{"formula": "clean β-Si3N4(0001) surface", "case": "surface Si atom (bonded to 3 N, and to F of the adsorbate; 0.2 Å below the adsorbate-free surface's top heavy atom) beside reacted HF (split into F (on Si) and H (on N)), surface coverage 0.67 nm⁻²", "xc": "r2SCAN+rVV10", "remark": "the surface is metastable, as it has a lower form; other products may be lower", "shortest bond length Si-N [Å]": 1.70, "longest bond length Si-N [Å]": 1.78, "bond length Si-F (to the adsorbate) [Å]": 1.57}